Calculated properties

r²SCAN gives melt-quenched amorphous germanium-arsenic-tellurium (18 at.% Ge, 42 at.% As and 40 at.% Te) (remark: a learned potential made the glass) an ε(0) of 19.1.
r²SCAN+rVV10 gives melt-quenched amorphous Hf-Si-Al-O (cation ratio Hf:Si:Al = 54:37:9) (remark: a learned potential made the glass) a mass density (ρ) of 6.159 g/cm³, a Young's modulus E of 111 GPa, a ⟨CN_cation⟩ of 5.18, an average bond length of 1.939 angstrom and a formation energy per atom (E$_{form}$) of -3.36 eV/atom.
r²SCAN+rVV10 predicts that amorphous Al71Si18K11 oxide (remark: a learned potential made the glass) has a mass density (ρ) of 2.776 g/cm³, a Young's modulus E of 109 GPa, a ⟨CN_cation⟩ of 4.74, an average bond length of 1.987 angstrom and a formation energy per atom (E$_{form}$) of -3.10 eV/atom.
r²SCAN predicts that melt-quenched amorphous La-Si-Zr-O (cation ratio La:Si:Zr = 64:28:8) (remark: a learned potential made the glass) has an ε(0) of 20.0.
r²SCAN with HSE06's shift predicts that melt-quenched amorphous In-Si-Mg-Zn-O (cation ratio In:Si:Mg:Zn = 42:30:14:14) (remark: a learned potential made the glass) has a refractive index at 633 nm of 1.826.
r²SCAN with HSE06's shift gives melt-quenched amorphous indium-arsenic-selenium (7 at.% In, 31 at.% As and 62 at.% Se) (remark: a learned potential made the glass) a refractive index at 1550 nm of 2.936.
r²SCAN gives melt-quenched amorphous Si$_{35.3}$B$_{7.2}$O$_{9.8}$N$_{47.7}$ (remark: a learned potential made the glass) an ε(0) of 7.42.
r²SCAN with HSE06's shift gives melt-quenched amorphous Hf$_{21.8}$Si$_{8.6}$Zr$_{5.4}$O$_{49.4}$N$_{14.8}$ (remark: a learned potential made the glass) a calculated Tauc gap energy E$_T$ of 3.95 eV and a refractive index at 633 nm of 2.133.